Computed values

Task: estimate the r2SCAN meta-GGA result for TiSc3P4 (Cmmm, #65).
Answer: mean net atomic charge of Sc from Bader analysis 1.68 e, mean net atomic charge of Ti from Bader analysis 1.62 e and mean net atomic charge of P from Bader analysis -1.66 e